Simulation summary

formula & system & theory & remark & interlayer binding energy [meV/Å²] & interlayer spacing between the facing atomic planes [Å] \\
\hline
monolayer HfSe2 on a polar monolayer of α-In2Se3-type In2Te3 & 2×2 on √3×√3 cells, rotated by 30°, the polar layer strained to fit, the polar layer's dipole towards HfSe2, which lies on its fourfold side & optB86b-vdW & not checked against measurements; rough, as the gap is nearly or fully closed; sensitive to the choice of valence shells & 17.22 & 3.410 \\